DFT results

WO3 (space group P63cm) by r2SCAN => electron effective mass 0.91 mₑ; vs experiment: WO3 (P21/c): electron mass = 0.9 m_e (298 K, approximate value)
YPd5Sn2 (space group Immm) by r2SCAN (remark: metallic, and in good metals electrons carry most of the heat) => bulk modulus divided by modulus of rigidity 3.75, v_l 4.26 km/s, shear wave velocity 1.89 km/s, mean acoustic wave velocity 2.13 km/s, Debye temperature 238 K, minimum lattice contribution to the thermal conductivity 0.63 W/mK
Fe3Pt2 (space group I4/mmm) by r2SCAN => fractional change in magnetic moment per fractional change in volume 0.37, inverse volume compressibility 206 GPa
Ba2Ga3Al5 (space group P-4m2) by r2SCAN => elastic shear modulus 38.3 GPa, Young's modulus E 93.2 GPa, Poisson's ratio 0.22, calculated density 4.47 g cm⁻³, inverse volume compressibility 54.8 GPa, Ranganathan–Ostoja-Starzewski anisotropy index 0.05